bare CoSi2(111), ending in a Si-Co-Si trilayer, surface Si atom (bonded to 3 Co and 3 Si, and to O of the adsorbate; 0.1 Å below the adsorbate-free surface's top heavy atom) beside reacted AlMe2(OiPr) (split into C4H10AlO (on Co and Si) and CH3 (on Si)), coverage 0.91 per nm² by r2SCAN+rVV10 (remark: other products may be lower) → smallest bonded Si–Co distance 2.26 Å, longest Si–Co bond length 2.28 Å, shortest Si–Si bond 2.57 Å, upper end of the Si–Si bond-length range 2.60 Å, bond length between surface Si and adsorbate O 1.79 Å